We ran DFT (PBE) on WMoN2 in P-3m1 (+1% uniaxial strain along [0001]) and found that its DOS within ~0.2 eV of EF is 0.460 states/eV per atom, its Fermi velocity averaged over the Fermi surface is 7.171 10⁵ m/s, its energy difference ΔE with respect to the unstrained lattice is 2.023 meV atom⁻¹ and its uniaxial stress (tension positive) is 6.644 GPa. When hexagonal ZrWSn2S4 in P-6m2, #187 is calculated with rSCAN, the DOS within ~0.2 eV of EF is 0.298 states/eV per atom.